{"formula": "indium selenide (InSe)", "sg": "No. 139", "xc": "r2SCAN+D3(BJ)", "formation enthalpy [eV per atom]": -0.62, "experiment": "InSe (rhombohedral, R3m): formation enthalpy = -118 kJ/mol (298 K)"}
{"formula": "CrB-type VB", "sg": "No. 63", "xc": "DFT (LDA)", "formation enthalpy [eV per atom]": -0.89, "experiment": "formation enthalpy = -33.1 kcal/mol (298 K)"}
{"formula": "intermetallic LiHfCu4", "sg": "No. 216", "xc": "BEEF-vdW", "formation enthalpy [eV per atom]": -0.07}
{"formula": "ZnMn4S2Te3", "sg": "No. 160", "xc": "DFT-r2SCAN", "formation enthalpy [eV per atom]": -0.71}
{"formula": "YPb2SbO6", "sg": "C2/m", "xc": "SevenNet-0 (machine-learned potential)", "formation enthalpy [eV per atom]": -1.91}
{"formula": "tantalum silicide (Ta2Si)", "sg": "No. 194", "xc": "rSCAN", "remark": "doubtful: it includes the strain energy of another functional's geometry", "formation enthalpy [eV per atom]": -0.22, "experiment": "Ta2Si (tetragonal, I4/mcm): formation enthalpy = -125.6 kJ/mol"}
{"formula": "intermetallic TaNi5", "sg": "No. 65", "xc": "DFT-r2SCAN", "formation enthalpy [eV per atom]": -0.20}
{"formula": "TaGeSi", "sg": "No. 107", "xc": "DFT (LDA)", "formation enthalpy [eV per atom]": -0.36}
{"formula": "barium zirconium tin oxide (Ba3Zr2SnO9)", "sg": "No. 164", "xc": "DFT-HSE06", "remark": "doubtful: it includes the strain energy of another functional's geometry", "formation enthalpy [eV per atom]": -3.10}
{"formula": "PbZn4Te2Se3", "sg": "No. 8", "xc": "rev-vdW-DF2", "formation enthalpy [eV per atom]": -0.49}
{"formula": "MgSeO4", "sg": "Pmn21", "xc": "DFT (LDA)", "remark": "doubtful: it includes the strain energy of another functional's geometry", "formation enthalpy [eV per atom]": -1.72, "experiment": "MgSeO4 (phase not stated): formation enthalpy = -968.51 kJ/mol (298 K)"}
{"formula": "aluminum vanadium oxide (AlVO4)", "sg": "No. 216", "xc": "DFT (LDA)", "formation enthalpy [eV per atom]": -2.86}